First-principles data

Crystal	Symmetry	System	Functional	Result
SrBiF6	R-3m, rhombohedral	8 GPa	DFT (LDA)	near-Fermi-level density of states (DOS, window half-width ≈ 0.2 eV) 0.330 states/eV per atom
DyLi2Pb	Fm-3m, cubic	in the unit cell of DyPd2Pb	PBEsol+SOC	near-Fermi-level density of states (DOS, window half-width ≈ 0.2 eV) 1.878 states/eV per atom; largest on-site spin moment 4.382 μB; largest orbital moment magnitude on any atom 3.176 μB